First-principles data

Crystal	Symmetry	Functional	Spin polarisation of the current along its most favourable direction [%]	max. AM spin splitting [eV]	Average altermagnetic spin splitting [eV]
O'3-NaNiO2	C2/m	r²SCAN	0.0	0.00	0.000